DFT results

CsRh2Cd4 [P4/mmm] / r2SCAN, from the Fermi surface / mean plasma energy ħω_p: 3.41 eV
LuB2C [Pbam] / r2SCAN+rVV10, from the Fermi surface / mean plasma energy ħω_p: 4.19 eV
Ni4Si3P9 [R3] / r2SCAN, from the Fermi surface / mean plasma energy ħω_p: 2.19 eV
LuHf5CoTe2 (lutetium hafnium cobalt telluride) [Amm2] / r2SCAN+rVV10, from the Fermi surface / mean plasma energy ħω_p: 3.26 eV
Ta2BSe2 [P-3m1] / r2SCAN+D4, from the Fermi surface / mean plasma energy ħω_p: 3.86 eV
La2V2C3 (lanthanum vanadium carbide) [C2/m] / r2SCAN, from the Fermi surface / mean plasma energy ħω_p: 2.15 eV
LuFeB2 (lutetium iron boride) [Pnma] / r2SCAN, from the Fermi surface / mean plasma energy ħω_p: 0.93 eV
Y3Ru2Ge3 [Cmcm] / r2SCAN+rVV10, from the Fermi surface / mean plasma energy ħω_p: 2.18 eV
Lu4CuTe8 [Pm] / r2SCAN+rVV10, from the Fermi surface / mean plasma energy ħω_p: 3.60 eV
Hf-Ti-Sn compound HfTiSn [P63/mmc] / r2SCAN, from the Fermi surface / mean plasma energy ħω_p: 1.20 eV
V3GeN [Cmcm] / r2SCAN, from the Fermi surface / mean plasma energy ħω_p: 3.50 eV
Lu3Sn2Ge3 (lutetium tin germanide) [Cmcm] / r2SCAN+rVV10, from the Fermi surface / mean plasma energy ħω_p: 3.83 eV